Computed values

| Compound | Space group | System | Method | Remark | Specific surface energy [J m⁻²] |
|---|---|---|---|---|---|
| MgCdZnO3 | P3m1, #156 | (11-20)-oriented surface, 6.7 Å thick film | GGA-PBE | - | 0.81 |
| Fe2CoNi3 | C2, #5 | (100)-oriented surface, 8.1 Å thick film | MEAM (force field) | - | 1.89 |
| In6PN5 | P31m, #157 | (10-10)-oriented surface, 16.4 Å thick film | r²SCAN | - | 1.37 |
| zinc-blende BP | F-43m | (110) surface, 19.2 Å film | r²SCAN | doubtful: it includes the strain energy of another functional's geometry | 2.11 |
| Ge2SiN4 | P21/m, #11 | (010)-oriented surface, 6.1 Å thick film | SevenNet-l3i5 (machine-learned potential) | - | 2.10 |
| MnNiSeTe | P3m1 | (11-20) surface, 3.9 Å film | r²SCAN | doubtful: it includes the strain energy of another functional's geometry | 0.22 |
| Pt2Mo-type VNi2 | Immm, #71 | (001)-oriented surface, 11.3 Å thick film | LDA | doubtful: it includes the strain energy of another functional's geometry | 3.29 |
| B3 aluminium phosphide | - | (110)-oriented surface, 7.7 Å thick film | GGA-PBEsol | - | 0.99 |